Computed values

When Sc-doped ZnO (P63mc, 6.25% of Zn sites substituted, 2.6×10²¹ cm⁻³) (periodic array of neutral dopants, at the undoped r2SCAN lattice, no spin-orbit coupling) is calculated with TASK on r2SCAN geometries (remark: not checked against measurements), the Fermi level relative to the conduction band minimum of the undoped host at the same electron concentration with a jellium background is 1.741 eV. We ran HSE06 on r2SCAN geometries on SnO2 (P42/mnm) doped on the Sn site at an atomic ratio P/(P+Sn) of 4.17% (1.1×10²¹ cm⁻³) (periodic array of neutral dopants, at the undoped r2SCAN lattice, no spin-orbit coupling) (remark: not checked against measurements) and found that its Fermi level relative to the conduction band minimum of the undoped host at the same electron concentration with a jellium background is 1.356 eV. When silicon (space group Fd-3m) substitutionally doped with antimony to 3.9×10²⁰ atoms/cm³ (0.781 atomic percent) (periodic array of neutral dopants, at the undoped r2SCAN lattice, no spin-orbit coupling) is calculated with LAK on r2SCAN geometries (remark: not checked against measurements), the Fermi energy measured from the bottom of the conduction band is 0.156 eV. We ran r2SCAN on InAs (F-43m) at a substitutional Se doping level of 2.8×10²⁰ cm⁻³ (As-site dopant fraction x = 1.56%) (periodic array of neutral dopants, at the undoped r2SCAN+rVV10 lattice, no spin-orbit coupling) (remark: not checked against measurements) and found that its Fermi energy measured from the bottom of the conduction band for rigid filling of the undoped host bands with as many electrons is 1.201 eV and its N(E_F) of the undoped host with rigid bands filled to the same electron concentration is 1.8e+21 per eV per cm³. We ran HSE06 on r2SCAN geometries on R3m InGaZnO4 with 11.1% of the Ga atoms replaced by Hf (1.4×10²¹ cm⁻³) (crystal with Ga and Zn in separate layers, periodic array of neutral dopants, at the undoped r2SCAN lattice, no spin-orbit coupling) (remark: not checked against measurements) and found that its Fermi energy measured from the bottom of the conduction band for rigid filling of the undoped host bands with as many electrons is 1.329 eV and its N(E_F) of the undoped host with rigid bands filled to the same electron concentration is 2e+21 per eV per cm³. We ran LAK on r2SCAN geometries on La-doped ZnO (P63mc, 2.78% of Zn sites substituted, 1.2×10²¹ cm⁻³) (periodic array of neutral dopants, at the undoped r2SCAN lattice, no spin-orbit coupling) (remark: not checked against measurements) and found that its Fermi energy measured from the bottom of the conduction band for rigid filling of the undoped host bands with as many electrons is 1.181 eV and its N(E_F) of the undoped host with rigid bands filled to the same electron concentration is 2e+21 per eV per cm³. When I-doped ZnO (P63mc, 6.25% of O sites substituted, 2.6×10²¹ cm⁻³) (periodic array of neutral dopants, at the undoped r2SCAN lattice, no spin-orbit coupling) is calculated with r2SCAN (remark: not checked against measurements; the Fermi level is uncertain), the Fermi energy measured from the bottom of the conduction band is 1.632 eV. We ran r2SCAN on zinc-blende SiC (3C, F-43m) containing 4.5×10²⁰ P atoms/cm³ in place of 0.926% of the Si atoms (periodic array of neutral dopants, at the undoped r2SCAN lattice, no spin-orbit coupling) (remark: not checked against measurements) and found that its Fermi energy measured from the bottom of the conduction band for rigid filling of the undoped host bands with as many electrons is 0.305 eV and its N(E_F) of the undoped host with rigid bands filled to the same electron concentration is 2.3e+21 per eV per cm³.